DFT results

PdPtS4 (space group Pca2_1), on the lattice of PdPtSe4
functional: r2SCAN
average nearest-neighbor distance ⟨dNN⟩: 2.184 Å
⟨d⟩ from the S site to its 4 NNs: 2.501 Å

Al2RuCu2 (space group I4/mmm), on the lattice of Al2CoCu2
functional: PBEsol
average nearest-neighbor distance ⟨dNN⟩: 2.480 Å
⟨d⟩ from the Ru site to its 14 NNs: 2.666 Å

WAlO4 (space group C2/m), +3% biaxial strain in the (100) plane, other dimensions held
functional: HSE06
average nearest-neighbor distance ⟨dNN⟩: 1.937 Å
minimum first-shell distance around W: 1.926 Å
largest W–ligand distance in the first coordination shell: 2.061 Å

SrIr2O6 (space group P-31m), +2.25% uniaxial strain along [0001], other dimensions held
functional: r2SCAN
average nearest-neighbor distance ⟨dNN⟩: 2.036 Å
minimum first-shell distance around O: 1.970 Å
largest O–ligand distance in the first coordination shell: 1.970 Å

Ni7Cd (space group Fm-3m), on the lattice of Ni7Zn
functional: PBEsol
average nearest-neighbor distance ⟨dNN⟩: 2.466 Å
⟨d⟩ from the Cd site to its 12 NNs: 2.466 Å

SnZrO3 (space group P4mm), -0.5% uniaxial strain along [110]
functional: r2SCAN
remark: doubtful
average nearest-neighbor distance ⟨dNN⟩: 2.096 Å

C4H10N2S4 (space group P2_1/c), +4.5% shear strain between [010] and [001]
functional: r²SCAN+D3(BJ)
average nearest-neighbor distance ⟨dNN⟩: 1.218 Å
minimum first-shell distance around C: 1.086 Å
largest C–ligand distance in the first coordination shell: 1.460 Å

Cd3ZnS3Se (space group R3m), on the lattice of Pb3ZnS3Se
functional: PBEsol
average nearest-neighbor distance ⟨dNN⟩: 2.509 Å
⟨d⟩ from the Cd site to its 6 NNs: 2.958 Å

ScFeC2 (space group Amm2), on the lattice of ErFeC2
functional: PBEsol
average nearest-neighbor distance ⟨dNN⟩: 1.798 Å
⟨d⟩ from the Sc site to its 14 NNs: 2.741 Å

NiAs-type scandium monotelluride, -2.4% uniaxial strain along [11-20], other dimensions held
functional: r2SCAN
average nearest-neighbor distance ⟨dNN⟩: 2.926 Å
minimum first-shell distance around Sc: 2.926 Å
largest Sc–ligand distance in the first coordination shell: 2.938 Å

MnPd2Al4 (space group R-3m), on the lattice of MnNi2Al4
functional: PBEsol
average nearest-neighbor distance ⟨dNN⟩: 2.435 Å
⟨d⟩ from the Pd site to its 11 NNs: 2.562 Å

Sn5C3Ge2 (space group P3m1), +1.12% shear strain between [1-100] and [11-20]
functional: PBEsol
average nearest-neighbor distance ⟨dNN⟩: 2.281 Å
minimum first-shell distance around Sn: 2.191 Å
largest Sn–ligand distance in the first coordination shell: 2.294 Å

CoPt2Pd (space group P4/mmm), spins up-up-down-down
functional: PBEsol
average nearest-neighbor distance ⟨dNN⟩: 2.622 Å

C8H6N2O2Se4 (space group P-1), +1.6% biaxial strain in the (100) plane, other dimensions held
functional: r²SCAN+D3(BJ)
average nearest-neighbor distance ⟨dNN⟩: 1.320 Å
minimum first-shell distance around N: 1.359 Å
largest N–ligand distance in the first coordination shell: 1.457 Å

Zr2CoNi (space group Amm2), -3% uniaxial strain along [001], other dimensions held
functional: r2SCAN
average nearest-neighbor distance ⟨dNN⟩: 2.614 Å
minimum first-shell distance around Zr: 2.621 Å
largest Zr–ligand distance in the first coordination shell: 2.723 Å

Ag5Al6 (space group Immm), on the lattice of Ir5Al6
functional: r2SCAN
average nearest-neighbor distance ⟨dNN⟩: 2.542 Å
average distance from the Ag site to its first coordination shell: 2.734 Å